The reaction As-As + HCl → As-Cl + H-As of one molecule with one As-As bond in As2Se3 glass (at one 2.48 Å bond picked as typical, with the attacked As bonded to 2 Se and 1 As, and the leaving As to 2 Se and 1 As at angles of 97° and 102° to the bond, before the molecule comes) was studied in r2SCAN+rVV10 (remark: a learned potential made the glass), where its Bader charge of the attacked As equals 0.33 e and its Bader charge of the leaving As equals 0.36 e.